1. BaAuIn2Ge (I4mm): PET-OMAD-S (machine-learned potential) (remark: without LO-TO splitting) ω_max(Γ) 187 cm-1
2. (001) Pd2AsSe surface (P21/c, no. 14), film 8.5 angstroms in thickness: TM (remark: doubtful: it includes the strain energy of another functional's geometry) specific surface energy 1.0 J m-2
3. LaRh2Zn5 (Immm, no. 71), Ag-for-Zn substitution (9-fold site), 1 in every 20 substituted: PBEsol substitution energy 0.5 eV
4. Ir2CoAl, film with its surfaces parallel to the (11-20) planes, film thickness ~8 Å: BEEF-vdW E_vac − EF 4.8 eV
5. (001) CaAs2 surface (Pnma, no. 62), film 20.7 angstroms in thickness: SevenNet-0 (machine-learned potential) specific surface energy 0.5 J m-2
6. Mg3PdAl3Ge2 (P-62m, no. 189): LDA N(E) within ~0.4 eV of EF 0.247 states/eV per atom
7. (111) dimagnesium carbide surface (Fm-3m, no. 225), film 15.7 angstroms in thickness: HSE06 specific surface energy 1.0 J m-2
8. In2AlPAs2 (P-3m1, no. 164), neutral In-on-Al antisite, 24 atoms/cell: HSE06 N(E) within ~0.4 eV of EF 0.366 states/eV per atom
9. (11-20) Pb2CdSe2Te surface (P-3m1, no. 164), film 8.6 angstroms in thickness: HSE06 average nearest-neighbor distance 2.790 Å, separation of the film's two opposite outermost atomic planes 7.167 Å, smallest interatomic separation 2.632 Å
10. Sc4TiAl3 (P4/mmm, no. 123), Hf-for-Sc substitution, 1 in every 16 substituted: r²SCAN N(E) within ~0.4 eV of EF 0.495 states/eV per atom, electron spin polarization in an energy window around EF -3.94 %, net spin magnetic moment per cell 14.13 μB, maximum site-projected spin moment 1.953 μB
11. Mg2BiN (R-3m), neutral Mg-on-Bi antisite, 28-atom cell, from the pure elements: SOGGA11 (remark: doubtful: it includes the strain energy of another functional's geometry) ΔEf 0.4 eV
12. (100) AgIBr2 surface (C2/m, no. 12), film 11.0 angstroms in thickness: HSE06 calculated lowest direct bandgap 1.561 eV
13. Na4NpO5 (I4/m), neutral O vacancy (6-fold site), 30-atom cell: LDA+U net spin magnetic moment per cell 5 μB, maximum site-projected spin moment 1.623 μB
14. (101) CsSrBi surface (P4/nmm, no. 129), film 9.6 angstroms in thickness: PBEsol ionisation energy 2.7 eV
15. (010) Be2CdSe3 surface (Fdd2, no. 43), film 5.8 angstroms in thickness: HSE06 EA 3.0 eV
16. (11-20) In2Ga2BAs5 surface (R3m, no. 160), film 6.0 angstroms in thickness: r²SCAN ionisation energy 4.8 eV
17. magnesium sulfide (P42/mnm, no. 136): r²SCAN C44 18.16 GPa, ν_VRH 0.377
18. (100) Rb2CaSn2Se4 surface (C2/m, no. 12), film 7.7 angstroms in thickness: PBEsol EA 3.1 eV
19. IrNi3B2, (100) film, about 11 Å thick ({111} on the underlying cubic axes), with Rh for the outermost Ir: HSE06 N(E) within ~0.2 eV of EF 0.325 states/eV per atom
20. NbMo4 (I4/m), Hf substituting for Nb, 1 in 5: r2SCAN+rVV10 N(E) within ~0.4 eV of EF 0.511 states/eV per atom
21. HfZr2Ga2 (P4/mbm, no. 127), Zn-for-Ga substitution, 1 in every 12 substituted: HSE12s N(E) within ~0.4 eV of EF 0.901 states/eV per atom
22. (101) Ga2SnBi2 surface (I4/mmm, no. 139), film 3.7 angstroms in thickness: r²SCAN specific surface energy 0.5 J m-2
23. ordered W0.5Mo0.5S0.5Te0.5Se (Cm, no. 8): r2SCAN+D3(BJ) cell volume per atom 21 A^3/atom
24. V5Al4 (I4/mmm), (110) surface, 6.1 Å film: r2SCAN+D3(BJ) N(E) within ~0.2 eV of EF 0.678 states/eV per atom